Calculated properties

[LDA] Sc₆Nb₂₁C₂₆ [Fm3̄m, no. 225]: total magnetic moment per atom = 0.00 μB per atom
[GGA-PBEsol] RbKBa₅Nb₈O₂₆ [P4/mmm, no. 123], compare: mixture: Eg (PBEsol) = 1.11 eV
[r²SCAN] TiTcSi(112̄1) slab [P6̄2m, no. 189]: specific surface energy = 2.59 J m⁻²
[HSE] Si₉C₉F [P3̄m1, no. 164]: calculated energy band gap = 2.23 eV
[a fit to the RPA's screening (on r²SCAN's bands)] Sc₄InN₅ [I4/m, no. 87]: screening wavenumber = 1.48 Å⁻¹
[r²SCAN] CuInSeS [I2₁2₁2₁, no. 24]: compression modulus = 67 GPa
[LDA] ScTiPd₂Sn₂(211) slab [P4̄m2, no. 115]: specific surface energy = 1.54 J m⁻²
[r²SCAN] Nb2CoOsSn2 [I-42d] (remark: the magnetic order is undecided): maximum on-site magnetic moment = 0.68 μB, volume magnetization μ0M = 0.07 T, Fermi-level spin polarization magnitude = 36 %, FM stabilisation energy against the most favourable competing order = 1 meV per magnetic atom
[r²SCAN+rVV10] AlGeSe [R3̄m, no. 166]: volume per atom = 24.2 A^3/atom
[r²SCAN] Zr₆ZnN [P1̄, no. 2]: E_form = -0.52 eV per atom
[r²SCAN] Ta₂AlC [P3̄m1, no. 164]: maximum on-site magnetic moment = 0.08 μB, volume magnetization μ0M = 0.08 T, Fermi-level spin polarization magnitude = 3 %
[r²SCAN] Sr10(O2)(PO4)6 [P-6]: E_form = -3.08 eV per atom